Calculated properties

- GaBP2 in R3m, neutral B vacancy, 28-atom cell, from the pure elements: rev-vdW-DF2 (remark: doubtful: it includes the strain energy of another functional's geometry) energy of formation 0.95 eV
- W₂SSe₃ in C2/m, 2D sheet, 2L: r2SCAN+D3(BJ) calculated energy gap 1.53 eV
- ZrTiNbN₃(010) surface in Imm2, 8.9 Å thin film: GGA-PBEsol (remark: doubtful: it includes the strain energy of another functional's geometry) specific surface energy 1.57 J/m^2
- Sc₂CSe(112̄0) surface in R3m, 11.4 Å thin film: r²SCAN electron affinity (EA) 2.22 eV
- rock-salt ScN in Fm-3m: GGA-PBEsol electronic DOS in a window of about ±0.4 eV centered on the Fermi energy 0.042 states/eV per atom
- MnP-type NiSi in Pnma, (001) surface, 11.0 Å film: r²SCAN electronic DOS in a window of about ±0.2 eV centered on the Fermi energy 0.358 states/eV per atom
- Hf₂AgCd in P4mm, neutral antisite silver on the hafnium sublattice (Ag(Hf)) (next to 4 Ag and 8 Hf), 32-atom supercell at -1.5% equibiaxial strain parallel to (001), pure elements as reservoirs: MACE-MPA-0 (machine-learned potential) energy of formation 1.08 eV
- CoSi₂(110) surface in P4/mmm, 5.7 Å thin film: GGA-PBEsol specific surface energy 1.43 J/m^2
- ferroelectric LiTaO3 in R3c: rSCAN calculated widest DOS gap near the Fermi level EF 4.285 eV, calculated HOMO-LUMO gap 4.285 eV; vs lab value: band gap 4.6 eV
- NiAs-type CrSb in P63/mmc, (11-20) surface, 7.9 Å film: SevenNet-0 (machine-learned potential) specific surface energy 0.90 J/m^2
- CrMoCN in Pmm2, neutral chromium vacancy (V(Cr)), supercell size: 32 atoms: GGA-PBE average outward relaxation of the first-neighbor shell around the defect 0.084 Å, greatest distance moved by any host atom 0.116 Å
- Sn2W2S4Te3Se in P3m1: GGA-PBEsol (remark: doubtful: it includes the strain energy of another functional's geometry) enthalpy of mixing ΔH_mix from the P3m1 end members SnWS₂Se₂ and SnWS₂Te₂ 31.02 meV/atom
- CuTlSe2 in I-42d, (110) surface, 6.2 Å film: WC IP 5.14 eV
- wurtzite AlN(101̄0) surface in P6₃mc, 16.2 Å thin film: MEAM (force field) specific surface energy 1.61 J/m^2
- PtCu₄(101̄1) surface in R3̄m, 4.5 Å thin film: r²SCAN (remark: doubtful: the k-mesh, or the interpolation on it, may be too coarse) electronic DOS in a window of about ±0.2 eV centered on the Fermi energy 0.376 states/eV per atom
- CuInTe₂(110) surface in I4̄2d, 8.7 Å thin film: HSE calculated energy gap 1.56 eV; vs lab value: bulk CuInTe2 (I-42d): band gap 0.96 eV (approximate)